Q: What does PBE0-D3(BJ)//ωB97X-D3(BJ) give for gaseous Ir(EtCp)(CO) (remark: the singlet is spin-contaminated, so the true gap may be twice this; strong spin-orbit coupling is left out)?
A: The spin-state splitting (singlet minus triplet) is 6.2 kJ mol⁻¹.

Task: estimate the PBE0-D3(BJ)//ωB97X-D3(BJ) result for gaseous MoClI3 (remark: the singlet is spin-contaminated, so the true gap may be twice this).
Answer: spin-state splitting (singlet minus triplet) 33.7 kJ mol⁻¹

Task: estimate the PBE0-D3(BJ)//ωB97X-D3(BJ) result for gaseous Mo(NH2NH)Cl3 (remark: the singlet is spin-contaminated, so the true gap may be twice this).
Answer: spin-state splitting (singlet minus triplet) 33.6 kJ mol⁻¹

Task: estimate the PBE0-D3(BJ)//ωB97X-D3(BJ) result for gaseous Ni(tmeda)(CH3O)Cl (tmeda: tetramethylethylenediamine).
Answer: spin-state splitting (singlet minus triplet) 36.0 kJ mol⁻¹

Task: estimate the PBE0-D3(BJ)//ωB97X-D3(BJ) result for gaseous NiHCl (remark: the singlet is spin-contaminated, so the true gap may be twice this).
Answer: spin-state splitting (singlet minus triplet) 46.0 kJ mol⁻¹

Task: estimate the r2SCAN-D4//PBE0-D3(BJ) result for gaseous CoCp(CO)(py) (py: pyridine) (remark: a ground state's spin is unsure).
Answer: spin-state energy difference E_singlet − E_triplet -37.1 kJ mol⁻¹

Q: What does ωB97M-V//ωB97X-D3(BJ) give for gaseous Co(HCOO)(CO)2 (remark: the singlet is spin-contaminated, so the true gap may be twice this)?
A: The spin-state splitting (singlet minus triplet) is 29.4 kJ mol⁻¹.

Task: estimate the ωB97M-V//ωB97X-D3(BJ) result for gaseous Co(OSi(NH2)3)(CO)2 (remark: a ground state's spin is unsure).
Answer: spin-state splitting (singlet minus triplet) 15.4 kJ mol⁻¹

Task: estimate the r2SCAN-D4//PBE0-D3(BJ) result for gaseous IrBr3 (remark: a ground state's spin is unsure).
Answer: spin-state energy difference E_singlet − E_triplet 20.4 kJ mol⁻¹ and energy of the quintet relative to the triplet 23.5 kJ/mol

Task: estimate the r2SCAN-D4//PBE0-D3(BJ) result for gaseous MoH(NMe2)3 (remark: a ground state's spin is unsure).
Answer: spin-state energy difference E_singlet − E_triplet 13.9 kJ mol⁻¹

Task: estimate the PBE0-D3(BJ)//ωB97X-D3(BJ) result for gaseous NiO(CO)3 (remark: the singlet is spin-contaminated, so the true gap may be twice this; a species has a lower, rearranged form).
Answer: spin-state splitting (singlet minus triplet) 37.6 kJ mol⁻¹

Q: What does PW6B95-D3(BJ)//ωB97X-D3(BJ) give for gaseous RhHCl3I (remark: the singlet is spin-contaminated, so the true gap may be twice this; a species has a lower, rearranged form)?
A: The spin-state splitting (singlet minus triplet) is 4.0 kJ mol⁻¹.

Q: What does PBE0-D3(BJ)//ωB97X-D3(BJ) give for gaseous Rh(acac)(NH2)2 (acac: acetylacetonate) (remark: the singlet is spin-contaminated, so the true gap may be twice this)?
A: The spin-state splitting (singlet minus triplet) is 18.3 kJ mol⁻¹.

Q: What does ωB97M(2)//PBE0-D3(BJ) give for gaseous Co(acac)(cod) (acac: acetylacetonato, cod: 1,5-cyclooctadiene) (remark: a ground state's spin is unsure)?
A: The spin-state energy difference E_singlet − E_triplet is -101.7 kJ mol⁻¹.

Task: estimate the ωB97M-V//PBE0-D3(BJ) result for gaseous Pd(EtCp)2 (remark: a ground state's spin is unsure).
Answer: spin-state energy difference E_singlet − E_triplet 1.1 kJ mol⁻¹

Q: What does r2SCAN-D4//ωB97X-D3(BJ) give for gaseous Mo(OH)2I2 (remark: the singlet is spin-contaminated, so the true gap may be twice this)?
A: The spin-state splitting (singlet minus triplet) is 40.5 kJ mol⁻¹.

Q: What does PW6B95-D3(BJ)//ωB97X-D3(BJ) give for gaseous RhHCl4 (remark: the singlet is spin-contaminated, so the true gap may be twice this; a species has a lower, rearranged form)?
A: The spin-state splitting (singlet minus triplet) is 5.4 kJ mol⁻¹.

Task: estimate the ωB97M-V//PBE0-D3(BJ) result for gaseous NiCl2(cod) (cod: 1,5-cyclooctadiene) (remark: a ground state's spin is unsure).
Answer: spin-state energy difference E_singlet − E_triplet 58.1 kJ mol⁻¹

Task: estimate the PBE0-D3(BJ) result for gaseous Ru(acnac)2 (acnac: 4-methylamino-3-penten-2-onato).
Answer: spin-state energy difference E_singlet − E_triplet 34.1 kJ mol⁻¹

Q: What does ωB97M-V//ωB97X-D3(BJ) give for gaseous Mo(SiClF2)Cl3 (remark: the singlet is spin-contaminated, so the true gap may be twice this)?
A: The spin-state splitting (singlet minus triplet) is 37.6 kJ mol⁻¹.